First-principles data

a free-standing (010) film of 6 cation layers cut from monoclinic (P21/c) HfO2, with 3 H2O taken up on each face per 26 Å² cell by HSE06 on r2SCAN+rVV10 geometries (remark: the same calculation in r2SCAN+rVV10 missed its lab check) => surface energy (mean of both faces, relative to the crystal and free H2O at 0 K) -0.42 J/m², energy change from the bare film (per H2O taken up, negative if favorable) -1.014 eV